Crystal & System & Method & Remark & Binding energy Eb of the germanium 3d5/2 level with respect to the vacuum level of the surface without adsorbates (calibrated to one measured line) [eV] & Ge 3d5/2 BE shift from the substrate signal [eV] & Ge 3d5/2 BE shift from the substrate line (initial-state part only) [eV] & Final-state relaxation term in BE(Ge 3d5/2) − BE(substrate Ge 3d5/2) [eV] \\
\hline
bare Ge(100), with buckled dimers (p(2×2)) & surface Ge atom (bonded to H and 3 Ge; 0.7 Å below the adsorbate-free surface's top heavy atom) beside intact adsorbed SiH3(NiPr2), coverage 0.78 per nm² & r2SCAN ΔSCF on r2SCAN+rVV10 geometries & its lab check passed, but had no case like this; a 3p hole stands in for the 3d one & 34.12 & 0.32 & 0.26 & 0.06 \\